Simulation summary

Compound	Symmetry	System	Theory	Electronic density of states near the Fermi level (within about 0.4 eV) [states/eV per atom]
Ge4Si11C	Cm	neutral Si vacancy (site 5 of 11), 32-atom cell	HISS	0.120